First-principles data

| Formula | Space group | Method | Remark | Energy of mixing from RhAsTe and RhAsSe in the P213 structure [meV/atom] |
|---|---|---|---|---|
| ordered RhAsTe0.75Se0.25 | R3, rhombohedral | AM05 | doubtful: it includes the strain energy of another functional's geometry | 18.65 |